Calculated properties

Calculations on layered α-LiAlO2 (+1.5% biaxial strain in the (0001) plane, other dimensions held) with PBEsol+D3(BJ) yield an electron band mass of 0.50 mₑ.